Computed values

Mg2GeO4 [Fd-3m, no. 227], under an applied pressure of 6 GPa; PBEsol; frequency of the lowest Γ-point optical mode (negative values denote imaginary frequencies) 210.3 cm^-1; κl,avg (300 K) 42.32 W/(m K); orientation-averaged phonon thermal conductivity at 300 K for isotopically pure material 44.59 W/(m K)